Compound & Symmetry & Functional & Result \\
\hline
monoclinic ScAg$_3$Hg$_2$(101) surface & C2/m & r2SCAN meta-GGA & vacuum work function 4.07 eV \\
Ni5Cd2GeB2 & P4/mbm & r2SCAN meta-GGA & magnetization M 0.00 Bohr magnetons per atom \\